First-principles data

crystal, symmetry, functional, result
Ba6RhPd2Pt, R3, r²SCAN, resistivity times mean free path along worst axis 44.6 ×10⁻¹⁶ Ω m²
La2Sn3Bi3, Pmmm, r²SCAN+rVV10, resistivity times mean free path along worst axis 12.8 ×10⁻¹⁶ Ω m²
RhPt2Zn3, P4/mmm, r²SCAN, resistivity times mean free path along worst axis 21.5 ×10⁻¹⁶ Ω m²
Ta2PtAl, P4mm, r²SCAN, resistivity times mean free path along worst axis 18.5 ×10⁻¹⁶ Ω m²
YbPtP, P-6m2, r²SCAN, resistivity times mean free path along worst axis 34.8 ×10⁻¹⁶ Ω m²
Y2Mg3In, Fmmm, r²SCAN, resistivity times mean free path along worst axis 29.1 ×10⁻¹⁶ Ω m²; spin polarisation of current -11 %
YRuGa4, P21/m, r²SCAN, resistivity times mean free path along worst axis 29.9 ×10⁻¹⁶ Ω m²
La6Pt2Se3S, C2/m, r²SCAN+rVV10, resistivity times mean free path along worst axis 50.2 ×10⁻¹⁶ Ω m²